First-principles data

formula	system	theory	remark	result
boron–iron neutral-atom pair in isolation	different orbitals for different spins, lowest state found	scalar-relativistic Hartree-Fock	unlike r2SCAN's	net number of unpaired spins (0.8 Å apart) 3; net number of unpaired spins (0.9 Å apart) 3; net number of unpaired spins (1 Å apart) 3; net number of unpaired spins (1.1 Å apart) 3; net number of unpaired spins (1.2 Å apart) 3; net number of unpaired spins (1.3 Å apart) 3
antimony–tungsten neutral-atom pair in isolation	different orbitals for different spins, lowest state found	scalar-relativistic r2SCAN	spin-contaminated, so the true ground state's may differ	net number of unpaired spins (0.4 Å apart) 1; net number of unpaired spins (0.45 Å apart) 1; net number of unpaired spins (2.2 Å apart) 3; net number of unpaired spins (2.4 Å apart) 3